β-HgS (F-43m), O on S's site, in the growth that favours it most; r²SCAN+rVV10 with HSE06 band edges; defect formation energy at mid-gap: 1.48 eV
LaNi2P2(103) surface (I4/mmm), terminated by Ni over P; r²SCAN; isotropic part of the surface stress tensor (positive for tension): 0.8 N/m